compound; space group; system; method; remark; ¹⁷⁷Hf isotropic hyperfine parameter a_iso [MHz]; ¹⁷⁷Hf dipolar HFC A_dip (A∥ = A_iso + 2A_dip) [MHz]
HfZrO₄ (HZO); Pc; complex of Zr-site Y and Hf-site Ta, polar orthorhombic phase, Hf and Zr in alternate (001) planes, charge +1, spin 1/2, about C1 symmetry, nucleus: Hf with 7 O at 2.09 to 2.26 Å, 2.11 Å from the atom with the most spin; HSE06; "a lower, rearranged state exists; the isotropic part lacks core polarization"; -19.1; -0.63
monoclinic HfO2; P21/c; La on Hf's site next to interstitial Li, charge +2, spin 1, about C1 symmetry, nucleus: Hf with 7 O at 2.04 to 2.20 Å and 1 Li at 2.51 Å, 2.08 Å from the atom with the most spin; HSE06; the isotropic part lacks core polarization; -11.7; 0.39
HfSiO₄ (hafnium orthosilicate); I4₁/amd; complex of O-site N and Si-site B, charge +3, spin 1/2, about C1 symmetry, nucleus: Hf with 8 O at 2.06 to 2.59 Å, 3.37 Å from the atom with the most spin; PBEsol on HSE06 geometries; the isotropic part lacks core polarization; 16.7; 2.17